Simulation summary

crystal, symmetry, case, method, strain normal to the (0001) plane [%]
Mn2Ir4HgGe, R-3m, -1.5% biaxial strain in the (0001) plane, PBE, 1.493
Nb3CN2, P-6m2, -1.5% biaxial strain in the (0001) plane, PBE, 0.487
TlGaSSe, P3m1, +1.5% isotropic strain within the (0001) plane, PBE+D3(BJ), -1.063
Pb3HfZr2O9, P3m1, +3% biaxial strain in the (0001) plane, PBEsol, -2.573
Mo3VS4Se4, P3m1, +0.5% isotropic strain within the (0001) plane, PBE+D3(BJ), -0.190
Nb3RuN4, P3m1, +0.75% isotropic strain within the (0001) plane, PBEsol, -0.822
ordered WS0.5Se1.5, P3m1, -1.2% isotropic strain within the (0001) plane, rev-vdW-DF2, 0.539
Ti5C2N3, R-3m, -2% isotropic strain within the (0001) plane, PBEsol, 1.195
breithauptite (nickel antimonide), P63/mmc, -1% isotropic strain within the (0001) plane, PBEsol, 0.963
HgZn2S3, P3m1, -0.5% biaxial strain in the (0001) plane, r2SCAN, 0.340
CuPt-ordered In0.5Al0.5P, R3m, -4.5% isotropic strain within the (0001) plane, PBE, 2.569
BaCaF4, R-3m, -1% biaxial strain in the (0001) plane, PBE, 0.915
YSc2N3, P-3m1, -1.5% isotropic strain within the (0001) plane, PBEsol, 0.716
InGa5N6, P3m1, +3% isotropic strain within the (0001) plane, r2SCAN, -1.524
VPt2Se4Te2, P-3m1, +2% isotropic strain within the (0001) plane, PBE+D3(BJ), -2.435
HfGe2SiO8, P3, +2.4% biaxial strain in the (0001) plane, PBE, -0.687